Calculated properties

a-InGaZnO₄, O atom (bonded to 1 Ga and 2 Zn at 1.84 to 1.98 Å), defect-free, melt-quenched sample 4
functional: r²SCAN with semicore states
remark: such values missed their lab check; a learned potential made the glass
nuclear quadrupole coupling constant C_Q of ¹⁷O: 4.12 MHz